Calculated properties

| Crystal | Theory | Remark | Result |
|---|---|---|---|
| Σ5 (210)[001] symmetric tilt grain boundary in CsCl-type RhAl | r2SCAN | - | minimum Al-Al distance 2.72 Å; minimum Al-Rh distance 2.38 Å; minimum Rh-Rh distance 2.64 Å |
| the Σ43 (335)[1-10] symmetric tilt grain boundary in CsCl-type IrAl | r2SCAN | - | minimum Al-Al distance 2.61 Å; minimum Al-Ir distance 2.41 Å; minimum Ir-Ir distance 2.52 Å |
| Σ17 (410)[001] symmetric tilt grain boundary in CsCl-type RuAl | r2SCAN | a lower structure may exist | minimum Al-Al distance 2.63 Å; minimum Al-Ru distance 2.47 Å; minimum Ru-Ru distance 2.66 Å |
| Σ21 (4-21)[11-2] symmetric tilt grain boundary in CsCl-type NiAl | r2SCAN | - | minimum Al-Al distance 2.67 Å; minimum Al-Ni distance 2.25 Å; minimum Ni-Ni distance 2.40 Å |
| Σ25 (430)[001] symmetric tilt grain boundary in fcc Al | r2SCAN | - | minimum Al-Al distance 2.53 Å |
| (101)[010] symmetric tilt grain boundary in θ-CuAl2 | r2SCAN | a lower structure may exist | shortest Al-Al distance 2.66 Å; shortest Al-Cu distance 2.38 Å; shortest Cu-Cu distance 2.40 Å |